Crystal & Space group & Case & Theory & Remark & Result \\
\hline
orthorhombic ordered Sn₀.₂₅Ge₀.₂₅Si₀.₅O₂ & Pmmm & [100], [001] shear strain component = +1.5% & RPBE & - & calculated energy band gap 1.6 eV \\
Ba2EuWO6 & C2/m & - & PBE+U & - & enthalpy of formation -3.0 eV atom⁻¹ \\
tetragonal Y₂O₂Te & I4/mmm & - & PBE0 & - & calculated energy band gap 2.6 eV \\
rhombohedral Mg₂AsI & R3m & - & GW (G0W0 from PBEsol) & - & calculated energy band gap 1.6 eV \\
orthorhombic NaLaSn₂O₆ & Imm2 & at 12 gigapascals & PBEsol+SOC & doubtful: it includes the strain energy of another functional's geometry & enthalpy with the P4/mmm phase taken as zero -52.83 meV/atom \\
orthorhombic Si₃CGe₂ & Imm2 & - & SevenNet-l3i5 (machine-learned potential) & doubtful: it relaxed to a cell whose proportions differ from the given one's by over 8% & V/N 17 Å3/atom \\
tetragonal ordered GaP₀.₄As₀.₆ & I4̄m2 & -0.5% strain applied along the [100] axis & PBE & - & average electron effective mass 0.04 m0 \\
marcasite-type FeP₂ & Pnnm & (001) biaxial strain, ε = +4.5% & r2SCAN & - & frequency of the lowest Γ-point optical mode (negative values denote imaginary frequencies) 206.0 cm^-1 \\
rhombohedral ordered Sn₀.₂Ge₀.₂Si₀.₆ & R3m & (0001) biaxial strain, ε = +1% & PBE & - & N(E) within ~0.2 eV of E_F 0.035 states/eV per atom; total energy per atom referenced to zero strain 2.249 meV/atom; mean in-plane stress (negative in compression) 1.490 GPa \\
orthorhombic ordered W₀.₂₅Mo₀.₇₅N & Fmm2 & +1.6% strain applied along the [010] axis & PBEsol & - & N(E) within ~0.2 eV of E_F 0.557 states/eV per atom; total energy per atom referenced to zero strain 4.089 meV/atom; uniaxial stress (tension positive) 8.228 GPa \\
1T'-TaTe₂ & C2/m & (001) biaxial strain, ε = +0.8% & PBE+D3(BJ) & - & N(E) within ~0.2 eV of E_F 0.379 states/eV per atom; total energy per atom referenced to zero strain 1.206 meV/atom; mean in-plane stress (negative in compression) 0.935 GPa \\
Mg2CdZnO4 & P4mm & +1.6% uniaxial strain along [110] & PBEsol & - & total energy per atom referenced to zero strain 1.263 meV/atom; uniaxial stress (tension positive) 2.476 GPa \\